Simulation summary

PBEsol predicts that cubic cadmium(II) telluride in F-43m, no. 216 (under uniaxial compression along [100], all other stress components relaxed) (remark: past the first instability in r2SCAN) has a compressive load per unit instantaneous area at 30% axial shortening of 2.82 GPa.